## baddeleyite-type HfO2, defect pair of Ta at the Hf position and Lu at the Hf position, charge +1, spin 1/2, about C1 symmetry, nucleus: Ta with 7 O at 1.91 to 2.21 Å, part of the defect, 3.71 Å from the atom with the most spin
DD-PBE0 on HSE06 geometries results
remark: transition-metal guests' couplings missed their lab check; the isotropic part lacks core polarization
¹⁸¹Ta anisotropic hyperfine parameter b (A∥ = a + 2b): 0.16 MHz

## α-Al2O3, interstitial Ta, charge 0, spin 1/2, about C1 symmetry, nucleus: Ta with 6 O at 2.16 to 2.22 Å and 2 Al at 2.31 Å, part of the defect and with the most spin
PBEsol on HSE06 geometries results
remark: transition-metal guests' couplings missed their lab check; the orbital term is left out, and may be large; the isotropic part lacks core polarization
¹⁸¹Ta anisotropic hyperfine parameter b (A∥ = a + 2b): 45.8 MHz